gaseous AsMe2
functional: ωB97M-V//PBE0-D3(BJ)
ground-state multiplicity: 2

uncovered Mo(110) compared with a NH2/NH3 (3:1)-terminated AlN(0001) surface, one group per top Al atom, initial uptake of MoCl5 after the inhibitor pyridine (100 Pa; a full layer wherever it stays), p_precursor = 10 Pa
functional: transition-state theory on r²SCAN+rVV10 (no better than guessing on published processes)
remark: this method missed its lab check on sticking probabilities; first steps on ideal surfaces, not a film's selectivity; this approach missed its lab check on selectivity; uptake on AlN may be too low; uptake on Mo(110) may be too high
log10(R_Mo(110)/R_AlN) for uptake at 250 °C: 3.2
log10(R_Mo(110)/R_AlN) for uptake at 400 °C: 3.6

pair of neutral Al and Cs atoms in vacuum, state: lowest found, energy reference: free atoms
functional: scalar-relativistic CCSD(T)
remark: not checked against measurements
interatomic potential at 0.4 Å: 2458.0 eV
interatomic potential at 0.8 Å: 308.0 eV
interatomic potential at 0.9 Å: 202.3 eV
interatomic potential at 1 Å: 139.4 eV
interatomic potential at 1.1 Å: 99.10 eV
interatomic potential at 1.2 Å: 71.49 eV

a-Al2O3 functionalized with OH at 7.2 groups/nm², adsorbed atomic S, coverage 0.90 × 10¹⁴ cm⁻²
functional: r²SCAN on r²SCAN+rVV10 geometries
remark: one small patch, and a learned potential made the glass; the surface is metastable, as it has a lower form; at best metastable, as a reacted form is lower
adsorbate-induced vacuum level shift relative to the adsorbate-free surface: 0.39 eV

gas-phase protolysis Ru(EtCp)(dmpd) + CH3OH → Ru(CH3O)(dmpd) + EtCpH, EtCpH: 1-ethylcyclopentadiene, dmpd: 2,4-dimethylpentadienyl
functional: transition-state theory with Eckart tunneling on ωB97M-V//ωB97X-D3(BJ)
remark: this method missed its lab check on rates
log10(k∞/k_coll) at 100 °C: -29.4
log10(k∞/k_coll) at 200 °C: -24.3
log10(k∞/k_coll) at 300 °C: -21.0
log10(k∞/k_coll) at 400 °C: -18.7

Si0.5Ge0.5(100)-(2×1), with one Cl on each dimer atom, etch step (*Ge)SiCl3 + *Ge-Cl → *Ge-*Ge + SiCl4(g), where the two that stay were already bonded before the step (SiCl4 leaving, with a neighbour's Cl; once the site has reacted with 2 HCl), at the Si that starts bonded to Cl at 2.03, Cl at 2.03, Cl at 2.04 and Ge at 2.43 Å, whose 2.43 Å bond breaks, 1.22 nm² cell
functional: r²SCAN+rVV10
remark: this method missed its lab check on desorption; includes the strain of a crowded layer; may include the relief of strain in an etched pit; one random arrangement of the alloy
reaction energy E_rxn with the separated products as the final state: 0.75 eV

perovskite-type BaSnO3, (111) film biaxially strained by 0%, R-3c structure, pseudo-cubic cell with a ≤ b ≤ c, single domain, clamped at constant strain, 0 K
functional: GGA-PBEsol
remark: not checked against measurements; its symmetry isn't settled; the gap is narrow, which makes responses unsure
large-signal out-of-plane permittivity over ±1 MV/cm: 22.2
induced OOP polarization at a bias field of 1 MV/cm: 1.88 μC cm⁻²
out-of-plane energy storage density at 1 MV/cm: 0.94 J/cm³

orthorhombic Ni4SiY [Cmmm], r2SCAN-relaxed structure, c < a < b
functional: r²SCAN+SOC + Boltzmann transport with a constant mean free path
remark: the same calculation in r2SCAN missed its lab check
Hall carrier density at 295 K from the absolute value of the average Hall coefficient: 28.8 ×10²² cm⁻³
μH(295 K) per nm of mean free path: 0.193 cm²/(V s)